formula & case & functional & remark & result \\
\hline
alpha-aluminium oxide & vanadium-for-Al substitution & G₀W₀@r2SCAN + r2SCAN relaxation energies & less sure for a partly filled d or f shell; the host's gap may be too narrow; not converged with the cell's size; not checked against measurements & transition level above valence band (+2/+1) 2.31 eV \\
outward diffusion of H at the Si-terminated tetragonal WSi2(112) surface & the most weakly bound atom of an adsorbed layer of 9.7 H atoms/nm² (8 per cell), with the others left on the surface, from its most stable site up to 2.15 Å deep to that on the surface, no tunneling & BEEF-vdW + harmonic transition-state theory on rescaled rev-vdW-DF2 geometries and vibrations & not checked against measurements & log10 of the rate constant in s⁻¹ (200 °C) 8.2; log10 of the rate constant in s⁻¹ (300 °C) 9.1; log10 of the rate constant in s⁻¹ (400 °C) 9.7 \\
am-HfO$_2$ with a surface OH concentration of 6.7 per nm² & C atom (bonded to H and 2 C) of intact adsorbed hexafluoroacetylacetone (enol), coverage 0.84 per nm² & r2SCAN ΔSCF on r2SCAN+rVV10 geometries & its lab check passed, but had no case like this; one small patch, and a learned potential made the glass; at best metastable, as a reacted form is lower; a bond of the surface opens & core-level C 1s binding energy (from the vacuum level of the adsorbate-free surface, calibrated to one measured line) 289.46 eV \\
CH$_2$N/θ-CuAl$_2$(001) (Al termination, N precoverage 8.2 nm⁻²) & 1.46 nm² cell & optB88-vdW//rev-vdW-DF2 & the same calculation in rev-vdW-DF2 missed its lab check on clean surfaces; the surface itself rearranges; the layer rearranges into a higher form than its reference, and a lower one may exist; the search may have missed a lower arrangement of the layer; may include a further rebuilding of the surface & formation energy (against CH4(g), NH3(g) and H2(g)) -0.16 eV; change in adsorption energy from the clean surface (positive if weaker) -0.51 eV \\
amorphous InGaZnO4 (cooled at 3 K/ps) & O atom (neighbours Ga at 1.83 Å (which has 4 O), Zn at 1.93 Å (5 O), In at 2.05 Å (5 O)), defect-free, quenched sample 3, 1 eV broadening, energy scale calibrated to ZnO's measured peak & r2SCAN with half a core hole & such values missed their lab check; a learned potential made the glass & onset of the O K-edge absorption (where the cross-section reaches 0.25 Mb) 532.00 eV; centroid of the O K-edge absorption (over 528 to 548 eV) 538.70 eV; peak energy of the O K-edge absorption (1st of 3 peaks) 535.9 eV; peak energy of the O K-edge absorption (2nd of 3 peaks) 541.9 eV; peak energy of the O K-edge absorption (3rd of 3 peaks) 545.2 eV \\
3C-carborundum & Va$_{C}$–H$_{i}$ center, 3C polytype, charge 0, spin 1/2, about C2v symmetry, nucleus: Si with 3 C at 1.88 to 1.97 Å, 3.18 Å from the atom with the most spin, mean of 2 alike & DD-PBE0 on HSE06 geometries & the isotropic part lacks core polarization & isotropic ²⁹Si hyperfine coupling a 8.61 MHz; axial ²⁹Si hyperfine coupling b (A∥ = a + 2b) 1.11 MHz \\
Al-substituted polar orthorhombic Hf$_{0.5}$Zr$_{0.5}$O$_2$ with Al on 6.25% of cation sites and 1.56% of the O sites vacant to compensate it & (111) film at -2% biaxial strain, one quasi-random Hf15Zr15Al2O63 cell, uniform polarization reversal with oxygen crossing the cation planes, through Pbcm & HSE06 on r2SCAN+rVV10 geometries & not checked against measurements; the polar phase is strongly distorted & switching barrier 164.6 meV per formula unit \\
Sc-doped m-ZrO$_2$ (P21/c), 6.25 cat% Sc, with 1.56% compensating O vacancies & stress-free, one quasi-random Zr30Sc2O63 cell & r2SCAN+rVV10 & - & monoclinic angle 99.3 degrees; volume per cation site 35.04 Å³ \\